Computed values

hydroxylated α-cristobalite SiO<sub>2</sub>(101) (single silanols, 4.9 OH/nm²), O atom (in C2H6O3P; bonded to P; accepting 2 H bonds from O) of the adsorbed product of the step O-H* + PO(OMe)3 → O-PO(OMe)2* + MeOH, adsorbed at a surface density of 0.61 × 10¹⁴ per cm² by r2SCAN+rVV10 (remark: the product may have lower forms) -> d(O–P) 1.48 angstrom, d<sub>min</sub>(H···A) for H-bonds accepted from O 1.69 angstrom, z − z(top heavy atom of the adsorbate-free surface) 0.9 angstrom